Formula & Symmetry & Case & Functional & Result \\
\hline
Ba2 O6 Se1 Sr1 & Fm$\bar{3}$m, no. 225 & - & HSE06 hybrid DFT & theoretical band gap 4.67 eV \\
Al2 O7 Sb2 Sr1 (11$\bar{2}$0) & R32, no. 155 & - & r2SCAN meta-GGA & surface energy σ 0.83 J m-2 \\
Be1 Cu2 Ge1 Se4 & I$\bar{4}$, no. 82 & - & r2SCAN meta-GGA & B$_0$ 72 GPa \\
CePdPtGe2 & P4/nmm & - & r2SCAN meta-GGA & mass density 10.20 g/cm^3; decomposition energy (negative if stable) -17 meV per atom; E$_{coh}$ per atom 5.25 eV atom⁻¹; DOS(E$_F$) 0.52 per eV per atom \\
Sc1 Sr1 Te4 Y1 & P2/m, no. 10 & - & diffusion Monte Carlo on cohesion (with LDA's fixed nodes) & atomisation energy per atom calculated with diffusion QMC 4.53 eV atom⁻¹ \\
Ag1 Au1 Cd1 La2 & Cmmm, no. 65 & - & r2SCAN meta-GGA & B$_0$ 62 GPa \\
Al1 Se3 Y1 & Pm, no. 6 & light: 520, lifetime: 1, gap: G0W0, bands: semilocal & G₀W₀@r2SCAN, with r2SCAN's spin-orbit correction & theoretical band gap E$_g$ in the photovoltaic cell 3.06 eV \\
P4 V6 Zr1 & P$\bar{6}$m2, no. 187 & - & r2SCAN meta-GGA & G-modulus 90 GPa; Young's modulus 232 GPa \\
As1 P3 Sn2 Zn2 (20$\bar{1}$) & C2, no. 5 & - & r2SCAN meta-GGA & surface energy σ 0.78 J m-2 \\
O9 Sc4 V2 & P$\bar{3}$c1, no. 165 & - & HSE06 hybrid DFT & bulk modulus K at the HSE06 level 200.9 GPa; modulus of rigidity from HSE06 75 GPa; HSE06 Young's modulus 201 GPa \\
Ga4 Ir2 Mn1 & R$\bar{3}$m, no. 166 & - & r2SCAN meta-GGA & E$_f$ -0.49 eV atom⁻¹ \\
Ru1 Sc1 Si1 (112) & Pnma, no. 62 & - & r2SCAN meta-GGA & surface energy σ 1.82 J m-2 \\